First-principles data

When TlZn2I5 (C2) is calculated with HSE06 hybrid DFT, the average nearest-neighbor distance at the 14-coordinate Tl site is 4.476 Å.